First-principles data

* amorphous Si₃N₄, surface groups: 4.3 NH₂/nm² + 4.3 NH/nm², reaction [C2H2N3]* + Hf(NMe2)4 → NMe2* + [C2H2N3]Hf(NMe2)3 (Hf(NMe2)4 = tetrakis(dimethylamido)hafnium) at a full inhibitor layer of 1,2,4-triazole (bound by triazole + NH2* → C2H2N3* + NH3; 3.4 per nm²), 1.16 nm² cell: r2SCAN+rVV10 (remark: one patch of a glass that a learned potential made; the slab has a lower form) Bader charge on the reacting Si atom in the transition state 3.06 e, Bader charge on the reacting Hf atom in the transition state 2.45 e
* hydroxylated (101) surface of α-cristobalite SiO₂, 4.9 OH nm⁻², all single silanols, reaction O-SiH(NMe2)2* + O3 → O-Si(NMe2)2(OOOH)* (oxidant's insertion; following O-H* + SiH(NMe2)3 → O-SiH(NMe2)2* + HNMe2; the grafted Si is bonded to one O of the surface), 1.63 nm² cell: r2SCAN+rVV10 Bader charge on the reacting Si atom in the transition state 3.00 e, Bader charge on the reacting H atom in the transition state -0.28 e